Simulation summary

Calculations on Li₂BiO₃H (space group Pm) with r2SCAN+D4 yield a magnetic moment of 0.00 Bohr magnetons per atom. With HSE06+D3, we obtain for MgSrS₄ (space group I422) a theoretical smallest direct gap of 2.61 eV, a ρ of 3.33 g cm⁻³ and a formation energy with respect to competing phases of 182 meV atom⁻¹.